Calculated properties

Task: estimate the DFT-r2SCAN result for a Zn atom (bonded to 6 O; to 4 O without the defect; 2.45 Å from the defect) at interstitial H (charge +1; as a hydroxyl; nearest metals Zn at 2.5 Å, Zn at 2.5 Å, In at 2.6 Å, In at 2.8 Å and In at 3.1 Å) in amorphous InGaZnO4 (a-InGaZnO4) (remark: such values missed their lab check; a learned potential made the glass; includes a lasting rearrangement of the glass).
Answer: ⁶⁷Zn NMR quadrupolar coupling parameter C_Q -20.7 MHz and EFG asymmetry parameter η 0.59